Computed values

* cubic K2SiF6 (space group Fm-3m, #225), uniaxial strain ε = +0.8% along [001]: PBE+D3 (remark: doubtful) harmonic mean of the directional hole effective masses 5.365 m_e
* tetragonal BaTiO3 (space group P4mm): DFT (PBEsol) (remark: doubtful) harmonic mean of the directional hole effective masses 1.223 m_e
* ordered Ga0.5Al0.5N (space group P3m1, #156), uniaxial strain ε = +1.5% along [0001]: GLLB-SC harmonic mean of the directional hole effective masses 0.732 m_e
* AlInO3 (space group R3c, #161): DFT (PBE) (remark: doubtful) harmonic mean of the directional hole effective masses 2.684 m_e
* TaLaO4 (space group P2/c, #13), uniaxial strain ε = -0.5% along [001]: r2SCAN meta-GGA harmonic mean of the directional hole effective masses 1.863 m_e, ΔE vs. the undeformed cell 0.204 meV per atom, σ (uniaxial, tension positive) -0.933 GPa
* FePdAs2Se2 (space group P21), at 5 GPa: DFT (PBEsol) (remark: doubtful) harmonic mean of the directional hole effective masses 0.832 m_e
* Sc2InGaO6 (space group R3), -1.5% uniaxial strain along [1-100]: DFT-LDA (remark: doubtful) harmonic mean of the directional hole effective masses 1.679 m_e
* SnHfPb2O6 (space group P4/mmm, #123): mBJ harmonic mean of the directional hole effective masses 0.629 m_e
* CaBr2 (space group Pnnm), on the lattice of CaCl2: DFT-LDA harmonic mean of the directional hole effective masses 0.645 m_e
* SnCSi2O8 (space group P3), on the lattice of GeCSi2O8: DFT (PBE) harmonic mean of the directional hole effective masses 2.256 m_e
* h-BN, uniaxial strain ε = +1% along [0001]: DFT-LDA (remark: doubtful) harmonic mean of the directional hole effective masses 0.940 m_e
* HfPtSi (space group F-43m): DFT (PBE) harmonic mean of the directional hole effective masses 0.417 m_e, VRH shear modulus G 65.82 GPa, Hill Young's modulus EH 174.1 GPa, elastic stiffness coefficient c11 227.6 GPa, elastic stiffness coefficient c12 130.7 GPa
* ordered Sn0.2Si0.8C (space group Imm2, #44), biaxially strained by +1% in the (001) plane, cell otherwise fixed: DFT (PBEsol) harmonic mean of the directional hole effective masses 0.591 m_e, ΔE vs. the undeformed cell 3.220 meV per atom, average of the two in-plane principal stresses (tension taken as positive) 4.576 GPa
* SnSi5C6 (space group P3m1): r2SCAN+SOC harmonic mean of the directional hole effective masses 0.746 m_e
* Mg2HfZrO6 (space group Fm-3m): DFT (PBE) (remark: doubtful) harmonic mean of the directional hole effective masses 1.586 m_e
* ZnMg2O3 (space group I4/mmm, #139), -1.6% isotropic strain within the (001) plane: GLLB-SC harmonic mean of the directional hole effective masses 0.881 m_e